{"compound": "W substituting for Al at the Σ3 (112)[1-10] symmetric tilt grain boundary in CsCl-type NiAl", "system": "2.49 solute atoms per nm²", "method": "LAK + Landauer transport", "remark": "the same calculation in r2SCAN missed its lab check on pure metals' clean boundaries; may not be converged", "segregation-induced change in GB specific resistance [fΩ m²]": 0.506, "specific resistance [fΩ m²]": 0.812, "⟨R⟩, average electron reflection probability [%]": 45.9, "Landauer–Büttiker conductance per unit area [×10¹⁵ S/m²]": 0.5654}
{"compound": "Sn at the Σ = 5 (210)[001] symmetric tilt grain boundary in bcc Mo", "system": "substituting for Mo, 1.13 solute atoms per nm²", "method": "PBEsol + Landauer transport", "remark": "the same calculation in r2SCAN missed its lab check on pure metals' clean boundaries; may not be converged", "segregation-induced change in GB specific resistance [fΩ m²]": 0.043, "specific resistance [fΩ m²]": 0.950, "⟨R⟩, average electron reflection probability [%]": 54.3, "Landauer–Büttiker conductance per unit area [×10¹⁵ S/m²]": 0.5719}
{"compound": "Si-doped Σ3 (112)[1-10] symmetric tilt grain boundary of fcc Cu", "system": "substituting for Cu, 1.6 solute atoms per nm²", "method": "r²SCAN + Landauer transport", "remark": "this method missed its lab check on pure metals' clean boundaries; may not be converged", "segregation-induced change in GB specific resistance [fΩ m²]": 0.086, "specific resistance [fΩ m²]": 0.191, "⟨R⟩, average electron reflection probability [%]": 17.7, "Landauer–Büttiker conductance per unit area [×10¹⁵ S/m²]": 0.9273}
{"compound": "C_i at the asymmetric 22° GB (10 -9 -1 7)/(5 -11 6 7), hcp Ru", "system": "site ranked 9 of 101 from the most stable by a learned potential, 0.84 solute atoms per nm²", "method": "r²SCAN + Landauer transport", "remark": "this method missed its lab check on pure metals' clean boundaries; it moved off that site as it relaxed", "segregation-induced change in GB specific resistance [fΩ m²]": 0, "specific resistance [fΩ m²]": 0.662, "mean electron reflectance with the (10 -9 -1 7) grain as the incident side [%]": 50.7, "mean electron reflectance with the (5 -11 6 7) grain as the incident side [%]": 51.8, "Landauer–Büttiker conductance per unit area [×10¹⁵ S/m²]": 0.7745}
{"compound": "Si substituting for Al at the Σ3 (111)[1-10] symmetric tilt grain boundary in CsCl-type RuAl", "system": "3.24 solute atoms per nm²", "method": "PBEsol + Landauer transport", "remark": "the same calculation in r2SCAN missed its lab check on pure metals' clean boundaries; the solute hardly binds there; the solute's site lies off the boundary plane; may not be converged", "segregation-induced change in GB specific resistance [fΩ m²]": -0.080, "specific resistance [fΩ m²]": 1.42, "⟨R⟩, average electron reflection probability [%]": 66.2, "Landauer–Büttiker conductance per unit area [×10¹⁵ S/m²]": 0.4674}
{"compound": "Si at the Σ11 (113) symmetric tilt boundary about [1-10] in fcc Rh", "system": "substituting for Rh, 2.78 solute atoms per nm²", "method": "LAK + Landauer transport", "remark": "the same calculation in r2SCAN missed its lab check on pure metals' clean boundaries; may not be converged", "segregation-induced change in GB specific resistance [fΩ m²]": 0.137, "specific resistance [fΩ m²]": 0.323, "⟨R⟩, average electron reflection probability [%]": 43.5, "Landauer–Büttiker conductance per unit area [×10¹⁵ S/m²]": 1.349}